DFT results

With r²SCAN, we obtain for interstitial B at the 90° Shockley partial in Ge (Fd-3m) (Burgers vector 1/6⟨112⟩, line along ⟨110⟩, glide plane (111), core structure: glide set, with the double-period reconstruction, one defect per 16.1 Å of line) a dNN(B), bulk, q = +1 of 1.93 Å and a Lowdin charge of B, bulk defect in charge state +1 of -0.41 e.

With r²SCAN, we obtain for B on an interstitial site at the 90° Lomer dislocation in C (Fd-3m) (Burgers vector 1/2⟨110⟩, line along ⟨110⟩, glide plane (001), core structure: 5/7 ring, one defect per 10.1 Å of line) (remark: the crystal between the cell's cores is strongly sheared) a B nearest-neighbour distance at the dislocation core (q = -1) of 1.62 Å, a Löwdin Q(B), core site, charge state -1 of 0.00 e, a m_Hirshfeld(B) at the dislocation core, q = -1 of 0.01 μB, a core-centre distance of the minimum-energy site, charge -1 of 1.5 Å and an excess Voronoi volume of its most stable site in the clean dislocation core, for charge state -1 of 18.4 %.

Calculations on B interstitial at the (1/2)⟨110⟩ dislocation of 60° character in Au (Fm-3m) (b = 1/2⟨110⟩, line direction ⟨110⟩, slip plane (111), defect spacing of 8.7 Å along the line) with GGA-PBEsol yield a nearest-neighbor distance of B in the bulk of 2.15 Å and a Löwdin atomic charge on B (bulk) of -1.17 e.